transition-state theory on HSE06-D3(BJ)//r2SCAN+rVV10 run on amorphous SiO2 with 4.1×10¹⁴ OH/cm², reaction O-H* + Ru(tmm)(CO)3 → O-Ru(CO)3(tmm·H)* (Ru(tmm)(CO)3 = tricarbonyl(trimethylenemethane)ruthenium) at a full inhibitor layer of butyl(dimethylamino)dimethylsilane (bound by SiMe2(nBu)(NMe2) + H* → SiC6H15* + C2H7N; 2.1 per nm²), cell footprint 1.45 nm², gas pressure set to 10 Pa (remark: not checked against measurements; from a constrained structure, not a true saddle; one patch of a glass that a learned potential made; the slab has a lower form; with estimated vibrations) finished: Arrhenius activation energy of the reaction from the adsorbed state (250 °C) = 1.46 eV, log10 of the rate constant of the reaction from the adsorbed state in s⁻¹ (250 °C) = -2.2, log10 of the reverse rate constant in s⁻¹ (250 °C) = 5.9, log10 of the forward rate per site in s⁻¹, ignoring the reverse reaction (250 °C) = -12.3